Simulation summary

When an O atom (bonded to 3 Al at 1.75 to 1.87 Å; 3.7 Å from the defect's centre; 1.7 Å into the amorphous Al2O3 from the interface) at an O vacancy (charge 0; 3.0 Å into the amorphous Al2O3 from the interface) in a stack of amorphous ZrO2 on amorphous Al2O3 is calculated with PBEsol ΔSCF on HSE06 geometries (remark: atoms' shifts narrowly missed their lab check; one small model of the interface), the ΔBE (O 1s, same atom, with defect minus without) is -0.06 eV, the O 1s initial-state shift referenced to the same atom without the defect is -0.01 eV and the final-state contribution to the O 1s core-level shift relative to the same atom without the defect is -0.05 eV.
When an O atom (in HO2; bonded to O, and to 3 La of the surface) of the adsorbed product of the step OH* + H2O2 → OOH* + H2O on hexagonal La2O3(0001) hydroxylated to 10.0 OH groups/nm² (surface coverage 0.83 nm⁻²) is calculated with r²SCAN ΔSCF on r²SCAN+rVV10 geometries (remark: not checked against measurements; one of several forms of this termination; the surface is metastable, as it has a lower form; the product may have lower forms; a little less sure, as it converged slowly), the O 1s CLS vs. gaseous H2O2 (O site bonded to H and O) is -5.68 eV and the final-state contribution to the O 1s core-level shift vs. gas-phase H2O2 O bonded to H and O is -3.09 eV.
When an O atom (bonded to 3 Al at 1.79 to 1.86 Å; 1.2 Å into the amorphous Al2O3 from the interface) in a stack of a-Al2O3 on a-InGa3Zn2O8 is calculated with PBEsol ΔSCF on HSE06 geometries (remark: atoms' shifts narrowly missed their lab check; one small model of the interface), the O 1s core-electron binding energy shift (ΔCEBE), with the a-Al2O3 interior average set to zero is 0.25 eV, the initial-state component of the oxygen 1s chemical shift from the mean peak position inside the amorphous Al2O3 is 0.29 eV and the final-state (relaxation) component of the O 1s chemical shift referenced to the mean peak position inside the amorphous Al2O3 is -0.04 eV.
We ran LAK ΔSCF on r²SCAN geometries on an O atom (of a hydroxyl; neighbours Zn at 1.92 Å (which has 4 O), Zn at 1.95 Å (4 O); H at 0.991 Å; 0.99 Å from the defect) at interstitial H (charge +1; as a hydroxyl; nearest metals Zn at 2.5 Å, Zn at 2.5 Å, Zn at 2.6 Å, Zn at 2.8 Å and Zn at 2.9 Å) in non-crystalline Ga-Zn oxide of metal composition Ga:Zn = 1:5 (remark: a learned potential made the glass; includes a lasting rearrangement of the glass; without the cell's charged background, about 0.2 eV higher per unit of positive charge) and found that its oxygen 1s core-level binding energy minus its mean value in the film without defects is 1.20 eV.
We ran r²SCAN ΔSCF on r²SCAN+rVV10 geometries on an O atom (bonded to Mo, and to Zn of the surface; one of 2 alike) of intact adsorbed MoO2Cl2 on bare zinc-blende ZnS(110) (coverage 0.82 per nm²) (remark: not checked against measurements; less sure, as electrons probably drifted into a level that the hole pulls down) and found that its O 1s binding energy shift relative to O bonded to Mo in gas-phase MoO2Cl2 is -1.67 eV and its final-state relaxation contribution to the O 1s chemical shift from oxygen bonded to molybdenum in the free MoO2Cl2 molecule is -2.16 eV.
When an O atom (bonded to 1 Ti at 1.92 Å and 2 Zr at 2.02 to 2.27 Å; 2.8 Å from the defect's centre; 2.1 Å into the monoclinic ZrO2(010) from the electrode's outer plane) at C on N's site (in the electrode's outer plane) in a stack of m-phase ZrO2(010) film between TiN(001) contacts with 5.5 added oxygen atoms per square nanometer is calculated with LAK ΔSCF on r²SCAN geometries (remark: atoms' shifts narrowly missed their lab check; one small model of the interface), the ΔBE (O 1s, same atom, with defect minus without) is -0.07 eV.
When an O atom (bonded to 2 Si at 1.71 to 1.72 Å and 1 Hf at 2.32 Å; 6.2 Å from the defect's centre; 1.4 Å into the amorphous SiO2 from the interface) at interstitial H (charge +1; 1.3 Å into the amorphous HfO2 from the interface) in a stack of a-HfO2 on a-SiO2 is calculated with PBEsol ΔSCF on HSE06 geometries (remark: atoms' shifts narrowly missed their lab check; one small model of the interface; includes a wider rearrangement of the stack), the ΔBE (O 1s, same atom, with defect minus without) is 0.26 eV, the O 1s initial-state shift referenced to the same atom without the defect is 0.32 eV and the final-state contribution to the O 1s core-level shift relative to the same atom without the defect is -0.06 eV.
We ran r²SCAN ΔSCF on the O atom (of those within 4 Å) whose 1s level changes most at an O vacancy (charge +2) in amorphous In-Ga-Zn oxide (In:Ga:Zn = 1:2:1) (remark: not checked against measurements; a learned potential made the glass; without the cell's charged background, about 0.2 eV higher per unit of positive charge; some sites aren't minima in HSE06; some sites include a lasting rearrangement of the glass) and found that its O 1s core-level shift (CLS) averaged over 34 sites and referenced to the mean O binding energy in the defect-free film is 0.47 eV, its XPS binding-energy shift of O 1s from the oxygen average in the defect-free film (lowest value among 34 sites) is -0.48 eV, its ΔBE(O 1s) relative to the O mean in the defect-free film (max of 34 sites) is 1.44 eV, its site-averaged oxygen 1s core-electron binding energy shift (ΔCEBE) for the 6 sites bonded to 2 gallium and 1 zinc atoms, relative to the oxygen mean in the defect-free film is 0.57 eV, its site-averaged oxygen 1s core-electron binding energy shift (ΔCEBE) for the 3 sites bonded to 2 gallium and 2 zinc atoms, relative to the oxygen mean in the defect-free film is 0.74 eV and its mean O 1s core-level binding-energy shift over the 3 sites bonded to 3 Ga (relative to the O mean in the defect-free film) is 0.83 eV.
When an O atom (neighbours Ga at 1.89 Å (which has 4 O), Ga at 1.93 Å (4 O), Ga at 1.95 Å (4 O); 2.32 Å from the defect) at an O vacancy with one H 2.5 Å away (charge +1; as H on metal; the missing O was bonded to 3 Ga; the metals nearest to the vacant site are Ga at 1.8 Å, Ga at 2.2 Å, Ga at 2.3 Å, Zn at 2.8 Å and Ga at 3.1 Å) in amorphous In-Ga-Zn oxide (In:Ga:Zn = 1:4:1) is calculated with LAK ΔSCF on r²SCAN geometries (remark: not checked against measurements; a learned potential made the glass; without the cell's charged background, about 0.2 eV higher per unit of positive charge), the oxygen 1s core-level binding energy minus its mean value in the film without defects is 0.66 eV.
When an O atom (neighbours Ga at 1.83 Å (which has 4 O), In at 2.14 Å (7 O), In at 2.33 Å (5 O); H at 2.24 Å; 2.24 Å from the defect) at an O vacancy holding one H (charge -1; as H on metal; the missing O was bonded to 2 In and 1 Ga; nearest metals Ga at 1.6 Å, In at 1.9 Å, In at 2.4 Å, In at 3.1 Å and Ga at 3.1 Å) in non-crystalline In-Ga oxide of metal composition In:Ga = 2:1 is calculated with r²SCAN ΔSCF (remark: not checked against measurements; a learned potential made the glass; metals trap two of the electrons, and in HSE06 such forms are almost never as stable as charge +1; without the cell's charged background, about 0.2 eV higher per unit of positive charge), the oxygen 1s core-level binding energy minus its mean value in the film without defects is -0.18 eV.
When the O atom (of those within 4 Å) whose 1s level changes most at an O vacancy (charge +2) in amorphous In-Zn oxide (In:Zn = 1:1) is calculated with HSE06 ΔSCF on r²SCAN geometries (remark: not checked against measurements; a learned potential made the glass; without the cell's charged background, about 0.2 eV higher per unit of positive charge; some sites aren't minima in HSE06; some sites include a lasting rearrangement of the glass), the O 1s core-level shift (CLS) averaged over 32 sites and referenced to the mean O binding energy in the defect-free film is 0.39 eV, the XPS binding-energy shift of O 1s from the oxygen average in the defect-free film (lowest value among 32 sites) is -0.70 eV, the ΔBE(O 1s) relative to the O mean in the defect-free film (max of 32 sites) is 1.30 eV, the site-averaged oxygen 1s core-electron binding energy shift (ΔCEBE) for the 9 sites bonded to 2 indium and 2 zinc atoms, relative to the oxygen mean in the defect-free film is 0.33 eV, the mean O 1s core-level binding-energy shift over the 4 sites bonded to 3 In (relative to the O mean in the defect-free film) is 0.23 eV and the site-averaged oxygen 1s core-electron binding energy shift (ΔCEBE) for the 8 sites bonded to 3 indium and 1 zinc atoms, relative to the oxygen mean in the defect-free film is 0.53 eV.
We ran r²SCAN ΔSCF on an O atom (neighbours Zn at 2.05 Å (which has 4 O), In at 2.09 Å (4 O), In at 2.11 Å (5 O); 2.55 Å from the defect) at an O vacancy holding two H (charge 0; as two H on metals; the missing O was bonded to 2 In and 1 Zn; nearest metals Zn at 1.8 Å, In at 1.9 Å, In at 2.4 Å, In at 3.1 Å and Zn at 3.6 Å) in non-crystalline In-Zn oxide of metal composition In:Zn = 1:2 (remark: not checked against measurements; a learned potential made the glass) and found that its oxygen 1s core-level binding energy minus its mean value in the film without defects is 0.36 eV.
When Sr_{Hf}-Mg_{Hf} in ZrHfO4 (space group #7) (polar orthorhombic phase, Hf and Zr in alternate (001) planes, charge 0, atom: O with 1 O at 1.51 Å, 1 Mg at 1.99 Å, 1 Zr at 2.23 Å and 1 Sr at 2.90 Å, 2.0 Å from the defect) is calculated with PBEsol ΔSCF on r²SCAN geometries (remark: such values missed their lab check; less sure, as charge may have moved towards the hole), the O 1s binding energy shift with respect to the corresponding site in the pristine bulk is 2.13 eV and the O 1s XPS chemical shift vs. the mean of all oxygen sites in the defect-free crystal is 1.90 eV.
When an added O atom (bonded to 1 Al at 1.70 Å and 1 Ti at 1.75 Å with an angle of 119°; 1.7 Å into the amorphous Al2O3 from the electrode's outer plane) at interstitial O (1.7 Å into the amorphous Al2O3 from the electrode's outer plane) in a stack of amorphous Al2O3 between TiN(001) electrodes with 5.2 more O per nm² is calculated with r²SCAN ΔSCF (remark: atoms' shifts narrowly missed their lab check; one small model of the interface; the stack has a lower, rebuilt form; includes a wider rearrangement of the stack; atoms move off their sites; the shift's zero is unsure by a few tenths of an eV), the ΔEB(O 1s) relative to the mean EB 3 to 5.5 Å from the metal in amorphous Al2O3 without the defect is -1.07 eV.
We ran r²SCAN ΔSCF on an O atom (bonded to 1 Hf at 1.97 Å and 2 Mo at 2.03 to 2.09 Å; 3.4 Å from the defect's centre; 1.3 Å outside the electrode's outer plane) at Y on Hf's site (3.0 Å into the monoclinic HfO2(010) from the electrode's outer plane) in a stack of monoclinic HfO2(010) between Mo(110) electrodes with 5.6 more O per nm² (remark: atoms' shifts narrowly missed their lab check; one small model of the interface; atoms move off their sites) and found that its ΔBE (O 1s, same atom, with defect minus without) is 0.39 eV.
We ran HSE06 ΔSCF on r²SCAN geometries on Sn_{Hf}-In_{Hf} in monoclinic HfO2 (space group #14) (charge -1, atom: O with 2 Hf at 2.12 to 2.24 Å, 1 Sn at 2.14 Å and 1 In at 2.26 Å, 2.1 Å from the defect) (remark: such values missed their lab check) and found that its O 1s binding energy shift with respect to the corresponding site in the pristine bulk is -0.38 eV and its O 1s XPS chemical shift vs. the mean of all oxygen sites in the defect-free crystal is -0.13 eV.
When an O atom (neighbours Ga at 1.82 Å (which has 4 O), Ga at 1.89 Å (4 O), In at 2.12 Å (6 O); 2.58 Å from the defect) at interstitial H (charge -1; as H on metal; nearest metals Ga at 1.7 Å, Zn at 1.7 Å, Zn at 2.7 Å, Ga at 3.3 Å and Ga at 3.3 Å) in amorphous InGaZnO4 (a-InGaZnO4) is calculated with LAK ΔSCF on r²SCAN geometries (remark: not checked against measurements; a learned potential made the glass; usually not the lowest form at this charge; includes a lasting rearrangement of the glass; without the cell's charged background, about 0.2 eV higher per unit of positive charge), the oxygen 1s core-level binding energy minus its mean value in the film without defects is -0.13 eV.
We ran HSE06 ΔSCF on r²SCAN geometries on an O atom (of a hydroxyl; neighbours Ga at 1.87 Å (which has 4 O), In at 2.17 Å (6 O); H at 0.983 Å; 0.98 Å from the defect) at interstitial H (charge +1; as a hydroxyl; nearest metals Ga at 2.3 Å, In at 2.6 Å, In at 2.8 Å, Ga at 3.1 Å and In at 3.2 Å) in amorphous In-Ga-Zn oxide (In:Ga:Zn = 2:1:1) (remark: a learned potential made the glass; includes a lasting rearrangement of the glass; without the cell's charged background, about 0.2 eV higher per unit of positive charge) and found that its oxygen 1s core-level binding energy minus its mean value in the film without defects is 1.63 eV.
We ran LAK ΔSCF on r²SCAN geometries on an O atom (neighbours Zn at 1.90 Å (which has 3 O), Zn at 2.01 Å (4 O), Zn at 2.02 Å (4 O), Zn at 2.04 Å (4 O); 2.41 Å from the defect) at an O vacancy (charge +2; the missing O was bonded to 4 Zn; nearest metals Zn at 1.9 Å, Zn at 2.1 Å, Zn at 2.4 Å, Zn at 2.9 Å and Zn at 2.9 Å) in non-crystalline In-Zn oxide of metal composition In:Zn = 1:3 (remark: not checked against measurements; a learned potential made the glass; without the cell's charged background, about 0.2 eV higher per unit of positive charge) and found that its oxygen 1s core-level binding energy minus its mean value in the film without defects is 0.35 eV.
We ran HSE06 ΔSCF on r²SCAN geometries on an O atom (of a hydroxyl; neighbours In at 2.11 Å (which has 6 O), In at 2.25 Å (5 O), In at 2.26 Å (6 O); H at 0.982 Å; 0.98 Å from the defect) at interstitial H (charge -1; as a hydroxyl; nearest metals Zn at 2.2 Å, In at 2.3 Å, In at 2.6 Å, In at 2.8 Å and In at 3.4 Å) in non-crystalline In-Zn oxide of metal composition In:Zn = 5:1 (remark: a learned potential made the glass; it may ionize in a larger cell; metals trap two of the electrons, and in HSE06 such forms are almost never as stable as charge +1; without the cell's charged background, about 0.2 eV higher per unit of positive charge) and found that its oxygen 1s core-level binding energy minus its mean value in the film without defects is 1.38 eV.
When an O atom (bonded to O, and to Si of the surface; one of 2 alike) of intact adsorbed O3 on adsorbate-free β-Si3N4(10-10) (surface coverage 0.76 nm⁻²) is calculated with HSE06 ΔSCF on r²SCAN+rVV10 geometries (remark: not checked against measurements; a bond of the surface opens; less sure, as electrons probably drifted into a level that the hole pulls down), the O 1s core-level shift with respect to O bound to another O in gaseous O3 is -3.28 eV.
When Zn_{Al}-Hf_{Al} in α-Al2O3 (charge 0, atom: O with 2 Al at 1.84 Å, 1 Hf at 2.05 Å and 1 Zn at 2.31 Å, 2.0 Å from the defect) is calculated with HSE06 ΔSCF on r²SCAN geometries (remark: such values missed their lab check), the O 1s binding energy shift with respect to the pristine bulk is -0.37 eV.
We ran LAK ΔSCF on r²SCAN geometries on an O atom (neighbours Ga at 1.84 Å (which has 4 O), Ga at 1.89 Å (4 O), In at 2.35 Å (6 O), In at 2.54 Å (3 O); 3.66 Å from the defect) at an O vacancy holding one H (charge -1; as H on metal; the missing O was bonded to 1 In and 3 Ga; nearest metals Ga at 1.7 Å, Ga at 1.9 Å, Ga at 2.2 Å, In at 2.5 Å and Ga at 3.4 Å) in amorphous In-Ga oxide (In:Ga = 1:2) (remark: not checked against measurements; a learned potential made the glass; it may ionize in a larger cell; metals trap two of the electrons, and in HSE06 such forms are almost never as stable as charge +1; without the cell's charged background, about 0.2 eV higher per unit of positive charge) and found that its oxygen 1s core-level binding energy minus its mean value in the film without defects is -0.19 eV.
When an O atom (in C2H6GaO; bonded to H and Ga, and to Ga of the surface; accepting an H bond from O) of the adsorbed product of the step O-GaEt2* + H2O → O-GaEt(OH)* + C2H6 (earlier: GaEt3 binds at O-H and loses Et as C2H6) on β-phase Ga2O3 (010) facet with a hydroxyl layer of 5.8 terminally bound and 5.8 bridge-bonded OH per nm² (surface coverage 0.73 nm⁻²) is calculated with PBEsol ΔSCF on r²SCAN+rVV10 geometries (remark: not checked against measurements; the product may have lower forms), the ΔBE(O 1s) vs. gas-phase H2O (reference O bonded to 2 H) is -2.69 eV.
When an O atom (bonded to 2 Si at 1.59 to 1.66 Å with an angle of 166°; 2.2 Å from the defect's centre; 4.0 Å into the amorphous SiO2 from the electrode's outer plane) at an O vacancy (2.0 Å into the amorphous SiO2 from the electrode's outer plane) in a stack of amorphous HfO2 and amorphous SiO2 between TiN(001) electrodes with 1.7 more O per nm² is calculated with LAK ΔSCF on r²SCAN geometries (remark: atoms' shifts narrowly missed their lab check; one small model of the interface; the stack has a lower, rebuilt form; the shift's zero is unsure by a few tenths of an eV; includes this model's interface dipole), the ΔEB(O 1s) relative to the mean EB 3 to 5.5 Å from the metal in amorphous HfO2 without the defect is 0.32 eV.
We ran PBEsol ΔSCF on HSE06 geometries on an O atom (bonded to 2 Al at 1.93 to 1.98 Å, 1 Zn at 1.98 Å and 1 In at 2.18 Å; 3.0 Å from the defect's centre; 0.5 Å into the amorphous In3GaZn2O8 from the interface) at an In vacancy with added H (charge -2; 2.3 Å into the amorphous In3GaZn2O8 from the interface) in a stack of amorphous Al2O3 on amorphous In3GaZn2O8 (remark: atoms' shifts narrowly missed their lab check; one small model of the interface; includes a wider rearrangement of the stack; atoms move off their sites) and found that its O 1s chemical shift from the average binding energy in the bulk-like region of the amorphous In3GaZn2O8 in the absence of the defect is -0.48 eV, its oxygen 1s chemical shift excluding final-state screening, referred to the average photoemission line inside the amorphous In3GaZn2O8 film without the defect is -1.05 eV and its final-state contribution to the O 1s core-level shift relative to the mean line inside defect-free amorphous In3GaZn2O8 is 0.57 eV.
When an O atom (of a hydroxyl; neighbours Ga at 1.87 Å (which has 4 O), In at 2.16 Å (5 O); H at 0.996 Å; 1.0 Å from the defect) at interstitial H (charge +1; as a hydroxyl; nearest metals Ga at 2.3 Å, Ga at 2.5 Å, In at 2.7 Å, In at 2.8 Å and Ga at 3.3 Å) in non-crystalline In-Ga oxide of metal composition In:Ga = 1:1 is calculated with r²SCAN ΔSCF (remark: a learned potential made the glass; includes a lasting rearrangement of the glass; without the cell's charged background, about 0.2 eV higher per unit of positive charge), the oxygen 1s core-level binding energy minus its mean value in the film without defects is 1.36 eV.
We ran r²SCAN ΔSCF on an O atom (of a hydroxyl; neighbours In at 2.20 Å (which has 6 O), In at 2.24 Å (5 O), In at 2.26 Å (5 O); H at 0.980 Å; 0.98 Å from the defect) at interstitial H (charge +1; as a hydroxyl; nearest metals Zn at 2.5 Å, Ga at 2.6 Å, In at 2.6 Å, In at 2.7 Å and In at 2.7 Å) in amorphous phase of In-Ga-Zn-O with 2:3:1 cation stoichiometry (remark: a learned potential made the glass; without the cell's charged background, about 0.2 eV higher per unit of positive charge) and found that its oxygen 1s core-level binding energy minus its mean value in the film without defects is 1.40 eV.
When an O atom (neighbours Zn at 1.82 Å (which has 3 O), Ga at 1.87 Å (4 O), Zn at 1.97 Å (4 O); 3.85 Å from the defect) at an O vacancy with one H 2.1 Å away (charge +1; as H on metal; the missing O was bonded to 3 Ga; the metals nearest to the vacant site are Ga at 1.9 Å, Ga at 2.2 Å, Ga at 2.4 Å, Zn at 2.6 Å and Zn at 2.7 Å) in non-crystalline Ga-Zn oxide of metal composition Ga:Zn = 1:2 is calculated with LAK ΔSCF on r²SCAN geometries (remark: not checked against measurements; a learned potential made the glass; without the cell's charged background, about 0.2 eV higher per unit of positive charge), the oxygen 1s core-level binding energy minus its mean value in the film without defects is 0.37 eV.
We ran r²SCAN ΔSCF on an O atom (bonded to 1 Mg at 1.92 Å, 1 Hf at 1.95 Å and 1 Ti at 1.96 Å; bonded to the added Mg; 2.0 Å into the monoclinic HfO2(010) from the electrode's outer plane) at Mg on Hf's site (3.2 Å into the monoclinic HfO2(010) from the electrode's outer plane) in a stack of monoclinic HfO2(010) between TiN(001) electrodes (remark: atoms' shifts narrowly missed their lab check; one small model of the interface; the stack has a lower, rebuilt form; the shift's zero is unsure by a few tenths of an eV) and found that its O 1s core-level shift relative to the mean binding energy 3 to 5.5 Å from the metal in defect-free monoclinic HfO2(010) is -1.10 eV.
When an O atom (neighbours Zn at 1.94 Å (which has 5 O), Zn at 2.01 Å (4 O), In at 2.21 Å (6 O), In at 2.21 Å (5 O); 3.73 Å from the defect) at an O vacancy (charge 0; the missing O was bonded to 1 Ga and 3 Zn; nearest metals Ga at 1.6 Å, Zn at 1.7 Å, Zn at 1.9 Å, Zn at 2.4 Å and Zn at 3.4 Å) in amorphous In-Ga-Zn oxide (In:Ga:Zn = 2:1:3) is calculated with LAK ΔSCF on r²SCAN geometries (remark: not checked against measurements; a learned potential made the glass), the oxygen 1s core-level binding energy minus its mean value in the film without defects is -0.18 eV.
We ran HSE06 ΔSCF on an O atom (bonded to 1 Si at 1.61 Å, 1 Zr at 2.16 Å and 1 Hf at 2.60 Å; 3.0 Å from the defect's centre; 0.3 Å into the amorphous SiO2 from the interface) at an O vacancy with added Cl (charge -1; 0.6 Å into the orthorhombic Hf0.5Zr0.5O2 from the interface) in a stack of orthorhombic-phase (100) Hf0.5Zr0.5O2 on top of a-SiO2 (remark: atoms' shifts narrowly missed their lab check; one small model of the interface; the alloy is an ordered stand-in) and found that its ΔBE (O 1s, same atom, with defect minus without) is -0.55 eV.